DFT results

Task: estimate the r2SCAN+rVV10 result for Sc2Rb2As2O (I4/mmm).
Answer: occupation n_4p per As atom 4.4, occupied As 4p band center relative to the valence band maximum -1.48 eV, occupation n_2p per O atom 5.0 and occupied O 2p band center relative to the valence band maximum -4.64 eV

Task: estimate the r2SCAN+rVV10 result for Eu4P2I3 (P-3m1).
Answer: current spin polarization 100 %

Task: estimate the r2SCAN result for GaCu2Mg3 (Fd-3m).
Answer: occupation n_3d per Cu atom 9.8, mean energy of the filled copper 3d states measured from the Fermi level -3.59 eV, occupation n_4s per Ga atom 1.5, mean energy of the filled gallium 4s states measured from the Fermi level -6.95 eV, occupation n_4p per Ga atom 3.4 and mean energy of the filled gallium 4p states measured from the Fermi level -3.43 eV

Q: What does r2SCAN give for RbSbC2O6 (C2/c)?
A: The atomic volume is 15.8 Å^3/atom.

Task: estimate the r2SCAN result for CsMoO6I (Pna21).
Answer: Vzz(Cs) 4.73 ×10²¹ V/m², (Vxx − Vyy)/Vzz at the Cs site 0.85, absolute value of the nuclear quadrupole coupling constant of cesium 0.393 MHz, highest nuclear quadrupole resonance frequency of cesium 0.078 MHz, Vzz(Mo) 9.48 ×10²¹ V/m² and (Vxx − Vyy)/Vzz at the Mo site 0.34

Q: What does HSE06 give for CrBi2Tl3Te6 (C2/m)?
A: The theoretical Eg^dir is 0.55 eV.

Task: estimate the r2SCAN result for Sr3CaTi4O12 (C2).
Answer: electron effective mass for density of states calculations 1.6 mₑ, CB effective density of states at 300 K 5e+19 cm⁻³, energy distance from the lowest conduction band to the next 0.02 eV, effective mass of a hole (m*h) 2.0 mₑ, density of states effective mass of holes 6.2 mₑ and effective DOS Nv (T = 300 K) 3.9e+20 cm⁻³

Q: What does r2SCAN+rVV10 give for MnFeSe4 (P2/m)?
A: The first-neighbor distance r(Fe–Se) is 2.43 Å and the first-neighbor distance r(Mn–Se) is 2.48 Å.

Q: What does r2SCAN give for Ga11ZnHf4 (P4mm)?
A: The Vzz(Zn) is 5.20 ×10²¹ V/m², the (Vxx − Vyy)/Vzz at the Zn site is 0.00, the absolute value of the nuclear quadrupole coupling constant of zinc is 15.3 MHz and the highest nuclear quadrupole resonance frequency of zinc is 4.60 MHz.

Task: estimate the r2SCAN result for PuSr2Cs2O6 (C2/m).
Answer: atomic volume 21.3 Å^3/atom

Q: What does r2SCAN give for ZnNi3YB (P6/mmm)?
A: The width of the hyperbolic region is 0.00 eV and the average imaginary part of the interband relative permittivity (800–2500 nm) is 38.

Task: estimate the r2SCAN+rVV10 result for C16H13Cl2N3S (C2/c).
Answer: theoretical VBM–CBM gap 1.96 eV

Task: estimate the r2SCAN result for Fr2NaEuF6 (Fm-3m).
Answer: occupation n_5d per Eu atom 1.1, occupied Eu 5d band center relative to the valence band maximum -3.33 eV, occupation n_4f per Eu atom 6.1, occupied Eu 4f band center relative to the valence band maximum -0.62 eV, occupation n_2p per F atom 5.7 and occupied F 2p band center relative to the valence band maximum -2.34 eV

Task: estimate the r2SCAN+rVV10 result for C14H32Gd2O28 (P-1).
Answer: occupation n_2p per C atom 2.2, occupied C 2p band center relative to the valence band maximum -5.51 eV, occupation n_2p per O atom 4.8 and occupied O 2p band center relative to the valence band maximum -3.21 eV

Task: estimate the r2SCAN+U result for WYRa2O6 (R-3m).
Answer: effective mass of electrons 1.20 mₑ

Q: What does r2SCAN give for Cr2WV2 (Cmcm)?
A: The density of states at the Fermi energy including spin-orbit interaction is 0.73 per eV per atom and the atomisation energy per atom including spin-orbit effects is 4.73 eV/atom.

Q: What does r2SCAN give for PtNi2Co (I-4m2)?
A: The Drude plasma energy ħΩ_p is 5.78 eV, the √⟨v_F²⟩ is 3.88 ×10⁵ m/s, the ρ0 × λ is 7.76 ×10⁻¹⁶ Ω m², the plasma frequency along the direction where it is lowest is 5.68 eV, the maximum Drude plasma frequency is 5.82 eV and the ρλ along the most favorable axis is 7.53 ×10⁻¹⁶ Ω m².

Q: What does r2SCAN give for Al7ZnAg4 (P-3m1)?
A: The CIELAB lightness is 90, the CIELAB a* is 2, the b* is 2 and the CIELAB chroma C* is 3.

Q: What does r2SCAN give for CuMg3La (P21/m)?
A: The interband contribution to ε2 at 0.5 eV is 109, the interband contribution to ε2 at 0.75 eV is 69, the interband contribution to ε2 at 1 eV is 52, the interband contribution to ε2 at 1.25 eV is 35, the interband contribution to ε2 at 1.5 eV is 28 and the interband contribution to ε2 at 2 eV is 17.

Task: estimate the r2SCAN result for Pd4Ca3P4 (Pmmm).
Answer: shear modulus G 47.6 GPa, tensile modulus 124 GPa, Poisson ratio 0.30, crystallographic density Dx 5.54 g/cm^3, B 100 GPa and universal anisotropy index A^U 0.24

Q: What does r2SCAN give for Ni3Pd12Zn (P4/mmm)?
A: The bulk resistivity times mean free path along the axis where the product is largest is 10.5 ×10⁻¹⁶ Ω m² and the current spin polarization is 44 %.

Q: What does r2SCAN give for KCu2SeS (I4mm)?
A: The formation energy per atom is -0.68 eV/atom.

Task: estimate the r2SCAN result for RuNi5V2 (Pbam).
Answer: interband contribution to ε2 at 0.5 eV 75, interband contribution to ε2 at 0.75 eV 65, interband contribution to ε2 at 1 eV 63, interband contribution to ε2 at 1.25 eV 61, interband contribution to ε2 at 1.5 eV 63 and interband contribution to ε2 at 2 eV 47

Q: What does r2SCAN give for BaLaPt2 (R-3m)?
A: The Ba 5d projected DOS at the Fermi level (states/eV per Ba atom) is 0.54, the La 5d projected DOS at the Fermi level (states/eV per La atom) is 0.69, the La 4f projected DOS at the Fermi level (states/eV per La atom) is 0.065 and the Pt 5d projected DOS at the Fermi level (states/eV per Pt atom) is 0.061.